Computed values

Compound, Symmetry, System, Method, Remark, Result
CaSiN2, I-42d, "(110) surface, 9.2 Å thin film", DFT-PBEsol, -, EA 1.74 eV
RuIrNi2Al4, R-3m, "In dopant on an Ir site, sublattice concentration 1/4", r2SCAN+SOC, -, average DOS within approximately ±0.4 eV of the Fermi level 0.460 states/eV per atom
CaYCuTe3, Cmcm, -, DFT-r2SCAN, -, computed largest Eg near the Fermi energy 0.806 eV; computed E_LUMO − E_HOMO 0.806 eV
ordered Ge0.5Si2Sn0.5C2, I-4, -, DD-r2SCANH, -, computed largest Eg near the Fermi energy 1.854 eV; computed E_LUMO − E_HOMO 1.854 eV
MgLa2Ni3Sb4, P-4m2, "neutral vacancy on the Sb sublattice (site 1 of 3), supercell of 30 atoms", MS-B86bl, -, average DOS within approximately ±0.4 eV of the Fermi level 0.404 states/eV per atom
DyPtSb, F-43m, -, DFT-HSE06, -, computed band-gap energy 0.00 eV
Fe2AlB2, Cmmm, "Ni dopant on a Fe site, sublattice concentration 1/10", TM, -, average DOS within approximately ±0.4 eV of the Fermi level 0.347 states/eV per atom; DOS spin polarization near EF 6.80 %; net spin magnetisation per cell 10.77 μ_B; largest local magnetic moment (spin contribution) 1.372 μ_B
Sr5CaSSe3Te2, Cm, -, SG4, -, E_form -1.86 eV/atom
15R-SiC, -, "Mg dopant on a Si site (site 4 of 5), sublattice concentration 1/35", r2SCAN+D3(BJ)-ATM, -, energy of substitution 4.62 eV
Ti2CoIn, C2/m, -, BEEF-vdW, doubtful: it includes the strain energy of another functional's geometry, E_form -0.23 eV/atom
La3Cu2Zn7, C2/m, "Au substituting for Cu, 1 in 6", DFT-PBEsol, -, average DOS within approximately ±0.4 eV of the Fermi level 0.614 states/eV per atom
Mg5Ga2, C2/c, "Zn dopant on a Ga site, sublattice concentration 1/8", DFT-r2SCAN, -, average DOS within approximately ±0.4 eV of the Fermi level 0.314 states/eV per atom